Computed values

clean Ge(100)-p(2×2) with buckled dimers, Cl atom (bonded to Ge of the surface; one of 2 alike) of reacted Cl2 (split into 2 × Cl (on Ge)), coverage 0.78 per nm²; r²SCAN ΔSCF on r²SCAN+rVV10 geometries (remark: other products may be lower); Cl 2p3/2 XPS peak position on a binding-energy scale zeroed at the adsorbate-free surface's vacuum level and calibrated with one measured line 203.08 eV
adsorbate-free Cu (111) facet, Cl atom (bonded to B, and to Cu of the surface; one of 3 alike) of intact adsorbed BCl3, coverage 1.14 per nm²; r²SCAN ΔSCF on r²SCAN+rVV10 geometries (remark: its lab check passed, but had no case like this); E$_{B}$(Cl 2p3/2) (E$_{F}$ = 0, calibrated to one experimental line) 199.15 eV
α-SiO$_{2}$(0001) (quartz) with 9.7 geminal Si–OH groups per nm², Cl atom (bonded to Ta; Cl-Ta 2.26 Å) of intact adsorbed TaCl5, coverage 0.70 per nm²; HSE06 ΔSCF on r²SCAN+rVV10 geometries (remark: its lab check passed, but had no case like this); Cl 2p3/2 XPS peak position on a binding-energy scale zeroed at the adsorbate-free surface's vacuum level and calibrated with one measured line 205.34 eV
hydroxylated monoclinic ZrO2(-111), with 4.5 bridging OH per nm², Cl atom (in Cl3Hf; bonded to Hf) of the adsorbed product of the step O-H* + HfCl4 → O-HfCl3* + HCl, coverage 0.75 per nm²; r²SCAN ΔSCF on r²SCAN+rVV10 geometries (remark: its lab check passed, but had no case like this; the product may have lower forms); Cl 2p3/2 XPS peak position on a binding-energy scale zeroed at the adsorbate-free surface's vacuum level and calibrated with one measured line 203.18 eV
adsorbate-free Mo (110) facet, Cl atom (in Cl3Si; bonded to Si, and to 2 Mo of the surface) of the adsorbed product of the step SiCl4 → SiCl3* + Cl*, coverage 0.89 per nm²; RPBE ΔSCF on r²SCAN+rVV10 geometries (remark: its lab check passed, but had no case like this; the product may have lower forms); E$_{B}$(Cl 2p3/2) (E$_{F}$ = 0, calibrated to one experimental line) 199.44 eV
chlorinated monoclinic HfO2(-111), with 2.3 terminal Cl and 6.9 bridging Cl per nm², surface Cl atom (bonded to 2 Hf; 0.5 Å below the surface's top heavy atom; one of 6 alike); PBEsol ΔSCF on r²SCAN+rVV10 geometries (remark: its lab check passed, but had no case like this); Cl 2p3/2 binding energy (referenced to the vacuum level, calibrated to one measured line) 204.95 eV
pristine am-InGaZnO$_{4}$ surface, Cl atom (bonded to Al, and to Zn of the surface) of intact adsorbed AlCl3, coverage 0.86 per nm²; PBEsol ΔSCF on r²SCAN+rVV10 geometries (remark: its lab check passed, but had no case like this; one small patch, and a learned potential made the glass); Cl 2p3/2 XPS peak position on a binding-energy scale zeroed at the adsorbate-free surface's vacuum level and calibrated with one measured line 204.56 eV
adsorbate-free Ir (111) facet, Cl atom (in Cl2Si; bonded to Si) of reacted SiH2Cl2 (split into Cl2Si (on Ir) and 2 × H (on Ir)), coverage 0.98 per nm²; RPBE ΔSCF on r²SCAN+rVV10 geometries (remark: its lab check passed, but had no case like this; other products may be lower); E$_{B}$(Cl 2p3/2) (E$_{F}$ = 0, calibrated to one experimental line) 199.09 eV
Al$_{2}$O$_{3}$ (amorphous, 7.2 surface OH per nm²), Cl atom (bonded to Hf; accepting 3 H bonds from O) of intact adsorbed HfCp2Cl2, coverage 0.90 per nm²; r²SCAN ΔSCF on r²SCAN+rVV10 geometries (remark: its lab check passed, but had no case like this; one small patch, and a learned potential made the glass; the surface is metastable, as it has a lower form); Cl 2p3/2 XPS peak position on a binding-energy scale zeroed at the adsorbate-free surface's vacuum level and calibrated with one measured line 203.42 eV
adsorbate-free Ru (0001) facet, Cl atom (bonded to Ga, and to Ru of the surface; one of 3 alike) of intact adsorbed GaCl3, coverage 0.99 per nm²; RPBE ΔSCF on r²SCAN+rVV10 geometries (remark: its lab check passed, but had no case like this; at best metastable, as a reacted form is lower); E$_{B}$(Cl 2p3/2) (E$_{F}$ = 0, calibrated to one experimental line) 198.62 eV
clean InP(110), Cl atom (bonded to Hf; one of 2 alike) of intact adsorbed HfCl4, coverage 0.68 per nm²; PBEsol ΔSCF on r²SCAN+rVV10 geometries (remark: its lab check passed, but had no case like this); Cl 2p3/2 XPS peak position on a binding-energy scale zeroed at the adsorbate-free surface's vacuum level and calibrated with one measured line 203.61 eV
adsorbate-free cubic-phase TaN(100) with structural distortion, Cl atom (bonded to Ta of the surface) of reacted ClF3 (split into Cl (on Ta) and 3 × F (on Ta)), coverage 0.65 per nm²; RPBE ΔSCF on r²SCAN+rVV10 geometries (remark: its lab check passed, but had no case like this; the thin slab distorts; the surface is metastable, as it has a lower form; the slab is probably too thin, so it may be 0.4 eV off; other products may be lower); E$_{B}$(Cl 2p3/2) (E$_{F}$ = 0, calibrated to one experimental line) 198.33 eV
gaseous aluminium monochloride (AlCl), Cl atom (bonded to Al), isolated molecule; HSE06 ΔSCF on r²SCAN+rVV10 geometries (remark: its lab check passed, but lacked some of these elements); Cl 2p3/2 binding energy (referenced to the vacuum level, calibrated to one measured line) 205.36 eV; ΔBE(Cl 2p3/2) vs. Cl bonded to H in HCl(g) -2.03 eV
bare TiN(100), Cl atom (in Cl3Hf; bonded to Hf, and to Ti of the surface; one of 3 alike) of the adsorbed product of the step HfCl4 → HfCl3* + Cl*, coverage 0.86 per nm²; PBEsol ΔSCF on r²SCAN+rVV10 geometries (remark: its lab check passed, but had no case like this; the program warned about the relaxation's electronic state; the product may have lower forms); E$_{B}$(Cl 2p3/2) (E$_{F}$ = 0, calibrated to one experimental line) 199.83 eV
(0001) surface of β-Si$_{3}$N$_{4}$ with NH$_{2}$ and NH coverages of 6.0 and 6.0 nm⁻², Cl atom (in Cl3Zr; bonded to Zr) of the adsorbed product of the step N-H* + ZrCl4 → N-ZrCl3* + HCl, coverage 0.67 per nm²; PBEsol ΔSCF on r²SCAN+rVV10 geometries (remark: its lab check passed, but had no case like this; the product may have lower forms); Cl 2p3/2 XPS peak position on a binding-energy scale zeroed at the adsorbate-free surface's vacuum level and calibrated with one measured line 202.08 eV
adsorbate-free Rh (111) facet, Cl atom (bonded to Al) of intact adsorbed AlMeCl2, coverage 1.01 per nm²; r²SCAN ΔSCF on r²SCAN+rVV10 geometries (remark: its lab check passed, but had no case like this); E$_{B}$(Cl 2p3/2) (E$_{F}$ = 0, calibrated to one experimental line) 198.34 eV